Simulation summary

We ran a mean-field microkinetic model on RPBE//rev-vdW-DF2 (worse than guessing on published processes) on thermal ALD of W on W(110) from WOF4, then CH3CH2OH (doses: 10 Pa for 2 s then 100 Pa for 10 s, with 5 s purges) (remark: this model missed its lab check; saturation is unsure, as dense layers rebuild the surface; no growth of W, with solid WC favoured; that may be false, as this functional puts deposition too far uphill) and found that its net W growth per cycle (300 °C) is 0.00 atoms/nm².